{"compound": "Nd2O3(0001) on PbTe(100)", "method": "r²SCAN+rVV10 with HSE06 band edges", "remark": "4f levels left out", "barrier height for holes going from Nd2O3 to PbTe [eV]": -2.41, "barrier height for electrons going from PbTe to Nd2O3 [eV]": 2.48}
{"compound": "CaHBr(001) on Bi2SiO5(100)", "method": "r²SCAN+rVV10 with HSE06 band edges", "barrier height for holes going from CaHBr to Bi2SiO5 [eV]": 0.308, "barrier height for electrons going from Bi2SiO5 to CaHBr [eV]": 1.72}
{"compound": "BeSiN2(010) on La2O2S(0001)", "method": "r²SCAN+rVV10 with HSE06 band edges", "barrier height for holes going from BeSiN2 to La2O2S [eV]": 0.330, "barrier height for electrons going from La2O2S to BeSiN2 [eV]": 2.75}
{"compound": "LaCrO3(100) on NdGaO3(001)", "method": "r²SCAN+rVV10 with HSE06 band edges", "remark": "4f levels left out", "barrier height for holes going from LaCrO3 to NdGaO3 [eV]": 0.921, "barrier height for electrons going from NdGaO3 to LaCrO3 [eV]": -0.347}
{"compound": "Cmc21 Ca3Ti2O7(110) on 4H SiC(11-20)", "method": "r²SCAN+rVV10 with HSE06 band edges", "barrier height for holes going from Ca3Ti2O7 to SiC [eV]": -2.92, "barrier height for electrons going from SiC to Ca3Ti2O7 [eV]": -2.03}
{"compound": "LiI(110) on AgScSe2(10-10)", "method": "r²SCAN+rVV10 with HSE06 band edges", "barrier height for holes going from LiI to AgScSe2 [eV]": -1.77, "barrier height for electrons going from AgScSe2 to LiI [eV]": 1.84}
{"compound": "LiBr(100) on Sm2O2Se(01-11)", "method": "r²SCAN+rVV10 with HSE06 band edges", "remark": "4f levels left out", "barrier height for holes going from LiBr to Sm2O2Se [eV]": -1.47, "barrier height for electrons going from Sm2O2Se to LiBr [eV]": 1.69}
{"compound": "BaSnO3(100) on ZnSe(100), coincidence cell 2", "method": "r²SCAN+rVV10 with HSE06 band edges", "barrier height for holes going from BaSnO3 to ZnSe [eV]": -1.86, "barrier height for electrons going from ZnSe to BaSnO3 [eV]": -1.61}
{"compound": "LiCl(100) on Mg2Ge(110)", "method": "r²SCAN+rVV10 with HSE06 band edges", "barrier height for holes going from LiCl to Mg2Ge [eV]": -4.64, "barrier height for electrons going from Mg2Ge to LiCl [eV]": 2.83}
{"compound": "CaF2(111) on orthorhombic perovskite BaTiO3(100), coincidence cell 3", "method": "r²SCAN+rVV10 with HSE06 band edges", "barrier height for holes going from CaF2 to BaTiO3 [eV]": -2.10, "barrier height for electrons going from BaTiO3 to CaF2 [eV]": 3.88}
{"compound": "RbBr(100) on Si2CN4(100)", "method": "r²SCAN+rVV10 with HSE06 band edges", "barrier height for holes going from RbBr to Si2CN4 [eV]": 0.631, "barrier height for electrons going from Si2CN4 to RbBr [eV]": 0.222}
{"compound": "NaF(100) on BaF2(111)", "method": "r²SCAN+rVV10 with HSE06 band edges", "barrier height for holes going from NaF to BaF2 [eV]": 0.0351, "barrier height for electrons going from BaF2 to NaF [eV]": 0.0360}
{"compound": "BaSi2O5(100) on AlP(111)A", "method": "r²SCAN+rVV10 with HSE06 band edges", "barrier height for holes going from BaSi2O5 to AlP [eV]": -3.66, "barrier height for electrons going from AlP to BaSi2O5 [eV]": 0.757}
{"compound": "Fm-3m NaF(100) on Fm-3m MnS(100)", "method": "r²SCAN+rVV10 with HSE06 band edges", "barrier height for holes going from NaF to MnS [eV]": -4.11, "barrier height for electrons going from MnS to NaF [eV]": 1.90}
{"compound": "LaSeF(10-10) on orthorhombic CsPbBr3(010)", "method": "r²SCAN+rVV10 with HSE06 band edges", "barrier height for holes going from LaSeF to CsPbBr3 [eV]": -0.890, "barrier height for electrons going from CsPbBr3 to LaSeF [eV]": -0.109}
{"compound": "TaBO4(110) on SrTiO3(100)", "method": "r²SCAN+rVV10 with HSE06 band edges", "barrier height for holes going from TaBO4 to SrTiO3 [eV]": -0.769, "barrier height for electrons going from SrTiO3 to TaBO4 [eV]": 1.19}
{"compound": "trigonal SiO2(10-10) on YTaO4(001)", "method": "r²SCAN+rVV10 with HSE06 band edges", "barrier height for holes going from SiO2 to YTaO4 [eV]": -1.26, "barrier height for electrons going from YTaO4 to SiO2 [eV]": 0.971}
{"compound": "Fm-3m LiCl(100) on Pnma SrCO3(101)", "method": "r²SCAN+rVV10 with HSE06 band edges", "barrier height for holes going from LiCl to SrCO3 [eV]": -0.318, "barrier height for electrons going from SrCO3 to LiCl [eV]": 1.17}
{"compound": "NaF(100) on cubic PbTiO3(100)", "method": "r²SCAN+rVV10 with HSE06 band edges", "barrier height for holes going from NaF to PbTiO3 [eV]": -3.02, "barrier height for electrons going from PbTiO3 to NaF [eV]": 3.11}
{"compound": "Bi2Se3(0001) on InN(0001)A", "method": "r²SCAN+rVV10 with HSE06 band edges", "barrier height for holes going from Bi2Se3 to InN [eV]": 0.938, "barrier height for electrons going from InN to Bi2Se3 [eV]": 0.475}
{"compound": "ZnSe(110) on K2Te(110)", "method": "r²SCAN+rVV10 with HSE06 band edges", "barrier height for holes going from ZnSe to K2Te [eV]": 0.536, "barrier height for electrons going from K2Te to ZnSe [eV]": 0.0964}
{"compound": "LiF(100) on SrF2(110)", "method": "r²SCAN+rVV10 with HSE06 band edges", "barrier height for holes going from LiF to SrF2 [eV]": 0.317, "barrier height for electrons going from SrF2 to LiF [eV]": 3.10}
{"compound": "ZnO(11-20) on AlInP2(100) [zincblende (110)], coincidence cell 2", "method": "r²SCAN+rVV10 with HSE06 band edges", "barrier height for holes going from ZnO to AlInP2 [eV]": -1.01, "barrier height for electrons going from AlInP2 to ZnO [eV]": -0.675}
{"compound": "BiOF(001) on InGaN2(010) [wurtzite (10-10)]", "method": "r²SCAN+rVV10 with HSE06 band edges", "barrier height for holes going from BiOF to InGaN2 [eV]": -1.99, "barrier height for electrons going from InGaN2 to BiOF [eV]": 0.620}
{"compound": "BeO(10-10) on CaGa4O7(100)", "method": "r²SCAN+rVV10 with HSE06 band edges", "barrier height for holes going from BeO to CaGa4O7 [eV]": -1.10, "barrier height for electrons going from CaGa4O7 to BeO [eV]": 4.01}
{"compound": "SnS(100) on BeO(10-10)", "method": "r²SCAN+rVV10 with HSE06 band edges", "barrier height for holes going from SnS to BeO [eV]": 4.08, "barrier height for electrons going from BeO to SnS [eV]": -4.29}
{"compound": "SrF2(111) on TbPO4(100)", "method": "r²SCAN+rVV10 with HSE06 band edges", "remark": "4f levels left out", "barrier height for holes going from SrF2 to TbPO4 [eV]": -0.763, "barrier height for electrons going from TbPO4 to SrF2 [eV]": 0.399}
{"compound": "PtO2(010) on KF(100)", "method": "r²SCAN+rVV10 with HSE06 band edges", "barrier height for holes going from PtO2 to KF [eV]": 0.0603, "barrier height for electrons going from KF to PtO2 [eV]": -6.23}
{"compound": "MgO(100) on SnO(001)", "method": "r²SCAN+rVV10 with HSE06 band edges", "barrier height for holes going from MgO to SnO [eV]": -2.32, "barrier height for electrons going from SnO to MgO [eV]": 4.13}
{"compound": "RbErO2(0001) on Sr2NI(0001)", "method": "r²SCAN+rVV10 with HSE06 band edges", "remark": "4f levels left out", "barrier height for holes going from RbErO2 to Sr2NI [eV]": 1.48, "barrier height for electrons going from Sr2NI to RbErO2 [eV]": 3.77}
{"compound": "cubic C(100) on NaInS2(10-14)", "method": "r²SCAN+rVV10 with HSE06 band edges", "barrier height for holes going from C to NaInS2 [eV]": 1.61, "barrier height for electrons going from NaInS2 to C [eV]": 4.11}
{"compound": "GaP(110) on Zn2PN3(100)", "method": "r²SCAN+rVV10 with HSE06 band edges", "barrier height for holes going from GaP to Zn2PN3 [eV]": 1.11, "barrier height for electrons going from Zn2PN3 to GaP [eV]": -0.888}